ordered W₀.₅Mo₀.₅S₂, nanosheet, +0.75% biaxial strain in its plane by GFN1-xTB (tight binding) (remark: without LO-TO splitting) -> highest phonon wavenumber at q = 0 (without LO–TO splitting) 428 cm⁻¹
HfMn₆Sn₆ intermetallic (#191), spins alternating (10-11) planes by MS2 -> net magnetic moment μ 0.00 Bohr magnetons per atom